Calculated properties

Ni(NO) adsorbed on Al/Ni-terminated NiAl(110) by rev-vdW-DF2 -> shortest Ni_ads–Ni_surf distance 2.31 Å, d(Ni_ads–Al_surf), shortest 2.60 Å, nickel–nitrogen bond length in the adsorbate 1.65 Å, nitrogen–oxygen bond length in the adsorbate 1.17 Å
NiO(dmap) adsorbed on Ni(111), dmap: 1-dimethylamino-2-propoxide by rev-vdW-DF2 -> shortest Ni_ads–Ni_surf distance 2.28 Å, d(O_ads–Ni_surf), shortest 1.87 Å, d$_{max}$(C-C) within the adsorbate 1.53 Å, longest Ni-O bond length in the adsorbate 1.86 Å, carbon–oxygen bond length in the adsorbate 1.43 Å, nickel–nitrogen bond length in the adsorbate 2.01 Å